DFT results

When S on the Te site (site 3 of 4) in Nb2MoSe2Te4 [P3m1, trigonal] (site fraction 1/16) is calculated with rVV10 (remark: doubtful: the cells may differ in a second way, such as a distortion that only some of them made, so their differences needn't come from the stated change), the density of states within about 0.4 eV of the Fermi energy is 0.642 states/eV per atom. When VPtS4 [C2/m] is calculated with DFT (LDA), the density of states within about 0.4 eV of the Fermi energy is 0.496 states/eV per atom, the spin polarisation near the Fermi level is 12.92 % and the maximum local spin moment is 0.648 Bohr magnetons. When a neutral Sn antisite on the Ti site (next to 1 Sn and 11 Ti) in Ti8Sn [I4/mmm, tetragonal] (supercell size: 27 atoms) is calculated with DFT-PBEsol, the density of states within about 0.4 eV of the Fermi energy is 1.250 states/eV per atom. We ran DFT-r2SCAN on a neutral vacant Al site in TaPd5Al [P4/mmm, tetragonal] (supercell size: 28 atoms) and found that its density of states within about 0.4 eV of the Fermi energy is 0.200 states/eV per atom.